Calculated properties

Within r2SCAN+rVV10, monoclinic Bi1 Cl7 Tl4 (space group C2/m, No. 12) is found to have a nearest neighbours (Bi–Cl) of 2.68 Å and a nearest neighbours (Tl–Cl) of 2.79 Å.
Within r²SCAN, Ba2RhSbO6 (space group Fm-3m) is found to have a nearest neighbours (Sb–O) of 1.98 Å, a nearest neighbours (Rh–O) of 2.08 Å and a nearest neighbours (Ba–O) of 2.87 Å.
Within r2SCAN+rVV10, monoclinic C$_9$H$_6$Cd$_2$Cl$_3$N$_7$ (space group P2$_1$, No. 4) is found to have a nearest neighbours (C–H) of 1.08 Å, a nearest neighbours (N–N) of 1.30 Å, a nearest neighbours (C–N) of 1.31 Å, a nearest neighbours (C–C) of 1.38 Å, a nearest neighbours (Cd–N) of 2.34 Å and a nearest neighbours (H–Cl) of 2.44 Å.
Within r²SCAN, orthorhombic Ga1 Si3 V12 (space group Pmmm, No. 47) is found to have a nearest neighbours (V–V) of 2.28 Å, a nearest neighbours (V–Si) of 2.60 Å and a nearest neighbours (V–Ga) of 2.63 Å.
Within r²SCAN, rhombohedral F6 Pb1 Sn1 (space group R$\bar{3}$, No. 148) is found to have a nearest neighbours (Sn–F) of 1.98 Å and a nearest neighbours (Pb–F) of 2.46 Å.
Within r²SCAN, tetragonal Al1 Cd1 Rh1 S4 (space group P4$_1$22, No. 91) is found to have a nearest neighbours (Rh–S) of 2.39 Å, a nearest neighbours (Al–S) of 2.42 Å and a nearest neighbours (Cd–S) of 2.49 Å.
monoclinic Pa1 Pu2 S6 Tl3 (space group C2/m, No. 12) was studied in r2SCAN+rVV10, where its nearest neighbours (Pa–S) equals 2.74 Å, its nearest neighbours (Pu–S) equals 2.82 Å and its nearest neighbours (Tl–S) equals 3.21 Å.
Within r2SCAN+rVV10, orthorhombic At1 Ba1 H1 O1 (space group Pnma, No. 62) is found to have a nearest neighbours (O–H) of 0.97 Å, a nearest neighbours (Ba–O) of 2.61 Å and a nearest neighbours (H–At) of 3.26 Å.
tetragonal B1 Ir1 Mg1 Ni2 (space group P4/mmm, No. 123) was studied in r²SCAN, where its nearest neighbours (Ni–B) equals 1.93 Å, its nearest neighbours (Ir–B) equals 2.01 Å and its nearest neighbours (Mg–Ir) equals 2.73 Å.
monoclinic Pt2 Sb2 Sr1 (space group P2$_1$/m, No. 11) was studied in r²SCAN, where its nearest neighbours (Pt–Sb) equals 2.65 Å and its nearest neighbours (Sr–Pt) equals 3.22 Å.
Within r2SCAN+U, monoclinic Li4 Mg1 Ni3 O8 (space group P2/c, No. 13) is found to have a nearest neighbours (Ni–O) of 1.88 Å, a nearest neighbours (Li–O) of 1.97 Å and a nearest neighbours (Mg–O) of 2.01 Å.
Ti4IrZn3 (space group P4/mmm) was studied in r²SCAN, where its nearest neighbours (Ti–Ir) equals 2.69 Å and its nearest neighbours (Ti–Zn) equals 2.69 Å.